First-principles data

formula	system	functional	quadrupole coupling eQVzz/h of ⁶⁹Ga [MHz]	net spin on the atom (in its Voronoi cell) [electrons]
GaN (gallium mononitride)	defect pair of a Sc atom occupying a Ga lattice site and a N self-interstitial, charge 0, spin 1/2, about C1 symmetry, nucleus: Ga with 4 N at 1.91 to 1.95 Å, 2.54 Å from the atom with the most spin	PBEsol on HSE06 geometries	31.5	0.034
monoclinic gallium sesquioxide	defect pair of a C atom occupying an O lattice site and a Ca atom occupying a Ga lattice site, charge 0, spin 1/2, on the O site with 3 Ga at a mean 1.91 Å and the Ga site with 6 O at a mean 2.00 Å, about C1 symmetry, nucleus: Ga with 6 O at 1.90 to 2.08 Å, 4.45 Å from the atom with the most spin	r2SCAN on HSE06 geometries	-11.0	0.003